{"formula": "Li5H4F", "sg": "No. 166", "xc": "GGA-PBEsol", "V/N [Å^3/atom]": 8.0}
{"formula": "Al3P2As", "sg": "No. 119", "case": "at 3 GPa", "xc": "PET-MAD-S 1.6 (machine-learned potential)", "V/N [Å^3/atom]": 20.5}